Computed values

Within LAK on r2SCAN geometries, an O atom (bonded to 2 In and 1 Ga; 2.58 Å from the defect) at an O vacancy with one H 2.2 Å away (charge -1; as H on metal; the missing O was bonded to 1 In, 1 Ga and 2 Zn; the metals nearest to the vacant site are Zn at 1.4 Å, Ga at 1.5 Å, Zn at 2.0 Å, In at 2.4 Å and Zn at 3.4 Å) in amorphous mixed oxide of indium, gallium and zinc in the atomic proportions 4:2:3 (remark: such values missed their lab check; a learned potential made the glass; it may ionize in a larger cell; metals trap two of the electrons, and in HSE06 such forms are almost never as stable as charge +1) is found to have a C_Q(¹⁷O) of 3.91 MHz. Within r2SCAN+rVV10, the reaction O(g) → O(surface) on Ge(111) whose top Ge atoms each carry one H, after 14.4 O per nm² have adsorbed (surface unit cell of 1.25 nm²) (remark: this method missed its lab check on metals; a rebuilt layer, which a real surface needn't reach) is found to have a mean energy of reaction for building up this coverage from zero of -5.40 eV. Within harmonic transition-state theory on rev-vdW-DF2, the dissociation of adsorbed SiH₂F into adsorbed SiH₂ and F on Ni/Si-terminated NiSi(010) (b < a < c setting) (remark: this method missed its lab check on barriers) is found to have a log₁₀(k_−1/s⁻¹), reverse step, per site with θ = 1 for each reacting adsorbate, T = 300 °C of 5.3. Within RPBE//rev-vdW-DF2, the reaction SiH3Cl* → SiH2Cl* + H* on Si-terminated MnP-type RhSi(011) (axes b < a < c) precovered with 12.6 Si per nm² (1.58 nm² cell) (remark: not checked against measurements; the search may have missed a lower arrangement of the layer) is found to have a reaction energy for separately adsorbed reactants and products of -0.74 eV. a shorted capacitor of polar (Pca21) Hf0.5Zr0.5O2 (001) between Ti-ended TiN(111) electrodes (8 cation planes thick, ordered alloy, rock-salt TiN strained to fit the film, abrupt single-domain model, polarization counted from cubic fluorite, with 1/2 O added for each outermost cation at its top interface, at the top electrode) was studied in spin-polarized r2SCAN+rVV10 on geometries relaxed without spin (remark: the same calculation in r2SCAN+rVV10 missed its lab check; electrons in the film probably pin an interface's barrier; includes any change in the interface's bonding), where its electron barrier change ΔΦn upon polarization switching (away from the electrode minus toward it) equals 0.25 eV. gaseous AlMe3(NMe3) (name: trimethyl(trimethylamine)aluminium) was studied in binary-encounter-Bethe (BEB) theory on G0W0 levels//ωB97X-D3(BJ) (remark: not checked against measurements), where its Maxwell-averaged electron ionisation rate coefficient ⟨σv⟩ at Te = 2 eV equals 6.8e-16 m³/s, its Maxwell-averaged electron ionisation rate coefficient ⟨σv⟩ at Te = 3 eV equals 5.4e-15 m³/s, its Maxwell-averaged electron ionisation rate coefficient ⟨σv⟩ at Te = 5 eV equals 3.5e-14 m³/s and its Maxwell-averaged electron ionisation rate coefficient ⟨σv⟩ at Te = 10 eV equals 1.8e-13 m³/s. Within GGA-PBEsol, the band of the bend of OH bonded to Ga and In (the higher in wavenumber of 2 such; one mode per cell) at the reacting site before the step O-AlCl2* + H2O → O-AlCl(OH)* + HCl (earlier: AlCl3 monomer binds at O-H and loses Cl as HCl) on a-InGaZnO₄ surface at a coverage of 6.9 OH/nm² (1.2 nm² supercell) (remark: not checked against measurements; one small patch, and a learned potential made the glass) is found to have an integrated IR absorption intensity per cell, polarised along the surface normal of 3.4 km/mol. An O atom (bonded to 2 In and 2 Zn; 2.84 Å from the defect) at an O vacancy (charge 0; the missing O was bonded to 2 In and 2 Zn; nearest metals In at 1.5 Å, Zn at 1.9 Å, Zn at 2.4 Å, In at 2.5 Å and Zn at 2.9 Å) in a-In-Zn-O (cation ratio In:Zn = 1:2) was studied in r²SCAN (remark: such values missed their lab check; a learned potential made the glass; includes a lasting rearrangement of the glass), where its C_Q(¹⁷O) equals -2.40 MHz and its electric-field-gradient (EFG) asymmetry η equals 0.31. Within rev-vdW-DF2, the HfSi(210) surface reaction C₂H₆* → C₂H₅* + H* (Si-terminated slab, cell edges b < c < a) (remark: not checked against measurements) is found to have a reaction energy for separately adsorbed reactants and products of 0.60 eV. Within HISS, a vacant O site with H introduced at the defect near the boundary between SiO₂ and (001)-oriented Si (distance from interface 1 into the amorphous SiO₂: 0.5 Å) (remark: one site in one model; one charge is only metastable; the passivant doesn't stay bonded at the defect; its rebonding leaves an atom further out short of a bond; the same calculation in HSE06 missed its lab check) is found to have an energy of the +3/+1 charge transition level above the valence-band maximum of silicon of -1.43 eV and an energy of the +2/+1 charge transition level above the valence-band maximum of silicon of -2.90 eV. A C atom (in a molecule with no bond to the surface; bonded to 3 H and C) of intact adsorbed Pt(MeCp)Me3 on hydroxylated α-Al₂O₃(0001) slab carrying 15.3 bridging OH groups per square nanometer of surface (areal coverage of 0.73 per square nanometer) was studied in PBEsol ΔSCF on r2SCAN+rVV10 geometries (remark: its lab check passed, but had no case like this), where its C 1s binding energy (referenced to the vacuum level of the adsorbate-free surface, calibrated to one measured line) equals 289.76 eV. Within rev-vdW-DF2, the elementary step CH₂ICH* + * → CH₂CH* + I* on W(110) (remark: not checked against measurements) is found to have a reaction energy for separately adsorbed reactants and products of -2.48 eV.